First-principles data

Q: What does HSE06 hybrid DFT give for the (V(Si)–C(Si)) defect complex in β-SiC (3C polytype, charge -1, spin 3/2, about Cs symmetry, nucleus: Si with 4 C at 1.87 to 1.91 Å, 1.89 Å from the atom with the most spin, mean of 2 alike) (remark: the isotropic part lacks core polarization)?
A: The isotropic hyperfine constant a(²⁹Si) is 11.4 MHz and the anisotropic ²⁹Si hyperfine constant b (A∥ = a + 2b) is 0.28 MHz.

Q: What does HSE06 hybrid DFT give for the (Sb(Si)–Au(Si)) defect complex in diamond cubic Si (charge +1, spin 1/2, about Cs symmetry, nucleus: Si with 4 Si at 2.35 to 2.37 Å, 7.81 Å from the atom with the most spin, mean of 2 alike) (remark: the ground state is unsure; the isotropic part lacks core polarization)?
A: The isotropic hyperfine constant a(²⁹Si) is -9.47 MHz and the anisotropic ²⁹Si hyperfine constant b (A∥ = a + 2b) is -2.30 MHz.

Task: estimate the r²SCAN on HSE06 geometries result for a Tc(Si) center in β-Si3N4 (charge +1, spin 1, about Cs symmetry, nucleus: Si with 4 N at 1.72 to 1.75 Å, 3.09 Å from the atom with the most spin, mean of 2 alike) (remark: the isotropic part lacks core polarization).
Answer: isotropic hyperfine constant a(²⁹Si) -9.40 MHz and anisotropic ²⁹Si hyperfine constant b (A∥ = a + 2b) -0.86 MHz